DFT results

DFT-r2SCAN predicts that GaTeCl (Pnnm) has a CBM effective mass of 0.47 m₀.

r2SCAN+rVV10 predicts that cubic CsSnCl3 (Pm-3m) has a CBM effective mass of 0.33 m₀.

r2SCAN+rVV10 gives BaCd2P2 (P-3m1) a CBM effective mass of 0.19 m₀.

r2SCAN+rVV10 gives Tl2PbHfS4 (C2/c) a CBM effective mass of 0.32 m₀.

r2SCAN+rVV10 predicts that TiSe3 (P21/m) has a CBM effective mass of 0.48 m₀.

r2SCAN+rVV10 gives hexagonal tripotassium antimonide a CBM effective mass of 0.18 m₀.

r2SCAN+rVV10 predicts that KMnOBr2 (P4/mbm) has a CBM effective mass of 1.47 m₀.

DFT-r2SCAN predicts that dolomite-type SrSn(BO3)2 has a CBM effective mass of 0.65 m₀.

r2SCAN+rVV10 predicts that Ca2GeAsCl5 (P3m1) has a CBM effective mass of 0.14 m₀.

r2SCAN+rVV10 gives Rb4PdBr2 (I-42d) a CBM effective mass of 1.07 m₀.

DFT-r2SCAN predicts that calcite-type cadmium(II) carbonate has a CBM effective mass of 0.59 m₀.

r2SCAN+rVV10 gives Cr2Se2IBr (Pmmm) a CBM effective mass of 0.14 m₀.

r2SCAN+rVV10 gives Ge4Te3I2 (P-3m1) a CBM effective mass of 0.51 m₀.

r2SCAN+rVV10 gives bismuth(I) chloride (C2/m) a CBM effective mass of 0.28 m₀.

r2SCAN+rVV10 predicts that InSb2S4Cl (C2/m) has a CBM effective mass of 0.45 m₀.

DFT-r2SCAN predicts that SrBi2O6 (P-31m) has a CBM effective mass of 0.44 m₀.